DFT results

Na$_2$Li$_2$SrP$_2$ in R$\bar{3}$m by LAK => calculated least direct gap 2.17 eV
CsPbO(CO$_3$) in Cm by r2SCAN+rVV10 => density 5.78 g/cm³, energy above competing phases 63 meV/atom, cohesive energy 4.83 eV/atom
AgGdS$_2$ in I4$_1$md by r2SCAN+rVV10 => largest atomic moment 6.95 μB, magnetisation 0.00 T, lead of parallel spins over the best other order -5 meV per magnetic atom
K$_3$NaO$_2$ in Ibam by DFT-PBE => density 2.36 g/cm³, cohesive energy 2.68 eV/atom
SrRhSn2 in Cmcm by DFT-PBE => calculated band gap 0.0 eV
AlV$_2$O$_4$ in I4$_1$md, element: V by PBEsol+U+V (U and V by linear response) => band gap by PBEsol+U+V 0.61 eV
ScCoGa$_5$ in P4/mmm by DFT-r2SCAN => bulk modulus 105 GPa
AgAuBr$_3$Cl in Cc by DFT-HSE06 => calculated band gap 1.5 eV